Calculated properties

compound & system & theory & remark & ¹⁷O isotropic hyperfine coupling constant [MHz] & anisotropic ¹⁷O hyperfine coupling constant b (A∥ = a + 2b) [MHz] \\
\hline
α-quartz SiO$_2$ & boron atom occupying a silicon lattice site next to a boron atom occupying a silicon lattice site, charge -1, spin 1/2, about C1 symmetry, nucleus: O with 1 B at 1.43 Å and 1 Si at 1.59 Å, 2.39 Å from the atom with the most spin & r2SCAN on HSE06 geometries & in a test radical the isotropic part was over 25% off the all-electron value & -7.99 & -13.0 \\